First-principles data

MoO₂Cl₂···GeH₂ reactant complex on the gas-phase insertion pathway to MoO₂(GeH₂Cl)Cl, total electron spin 0
functional: ωB97X-D3(BJ)
entropy minus the summed entropies of the isolated reactants, all at 1 bar and 298 K: -156.3 J/(mol K)
length of the additional Mo-H bond between the two reactants: 1.89 Å
MBO(Mo–H) for the additional bond between reactants 1 and 2: 0.50
length of the additional O-Ge bond between the two reactants: 1.94 Å
MBO(O–Ge) for the additional bond between reactants 1 and 2: 0.61
Hirshfeld partial charge summed over the first reactant's atoms: -0.12 e